DFT results

r2SCAN+U+rVV10 predicts that Ruddlesden-Popper Ca₄Ti₃O₁₀ has a net magnetic moment μ of 0.00 μB per atom.
DFT-r2SCAN predicts that Fe₉Co₂ (#12) has a net magnetic moment μ of 2.50 μB per atom.
rev-vdW-DF2 predicts that CuBSeS (#9) has a net magnetic moment μ of 0.00 μB per atom.
DFT-r2SCAN predicts that ZrFeSb (F-43m) has a net magnetic moment μ of 0.33 μB per atom.
DFT-r2SCAN gives ZrCuCd₂ (#139) a net magnetic moment μ of 0.00 μB per atom.
DFT-r2SCAN gives Na2In2GeS6 (Cc) a net magnetic moment μ of 0.00 μB per atom.
r2SCANh gives Er2Be2GeO7 (P-421m) (remark: 4f moments left out) a net magnetic moment μ of 0.00 μB per atom.
r2SCAN+rVV10 gives Rb3TbI6 (C2) (remark: 4f moments left out) a net magnetic moment μ of 0.00 μB per atom.